Simulation summary

| crystal | case | theory | remark | minimum energy thermochemically required for the reaction at 0 K [eV] |
|---|---|---|---|---|
| the gas-phase dissociative electron attachment e⁻ + SiH3(Me-amd) → SiH2(Me-amd) + H⁻ | Me-amd: N,N'-dimethylacetamidinato | PBE0-D3(BJ)//ωB97X-D3(BJ) | not checked against measurements | 3.08 |
| CH3CFCH3⁻ + F dissociation channel of electron attachment to an isolated CH3CF2CH3 molecule | parent molecule: 2,2-difluoropropane | CCSD(T)//ωB97X-D3(BJ) | not checked against measurements | 5.03 |